DFT results

DFT (r2SCAN) predicts that S on a Co site at the Σ5 (310)[001] symmetric tilt grain boundary of CaF2-type CoSi₂ (Co substitutional site, 1.3 Å off the boundary plane, 1 solute/0.89 nm²) (remark: not checked against measurements; a lower, rearranged form isn't counted) has a ΔE_seg from a substitutional site in bulk CoSi₂ (negative = attractive) of -0.23 eV. rev-vdW-DF2 predicts that Ru substituting for Si at the coincidence interface of Si-terminated CoSi2(111) with two sheets of graphene (one solute atom per 1.10 nm², matched at 3:7 surface cells, rotated by 10.9°, graphene strained by 0.1% and 0.1%) (remark: not checked against measurements; an idealized interface, with no sites tried inside the graphene; the solute relaxes over 1 Å off that site) has an E_seg,min (from a substitutional site in bulk CoSi₂, negative if bound) of -0.44 eV. DFT (r2SCAN) gives P_Si at the coincidence-site-lattice interface between Si-terminated CoSi₂(111) and N-terminated wurtzite AlN(0001̄) (substituting for Si 2.5 Å from the interface plane, one solute atom per 1.10 nm², matched at 9:13 surface cells, rotated by 13.9°, AlN strained by 0.7% and 0.7%) (remark: not checked against measurements; an idealized interface, with no sites tried inside the AlN) a ΔE_seg from a substitutional site in bulk CoSi₂ (negative = attractive) of -0.04 eV.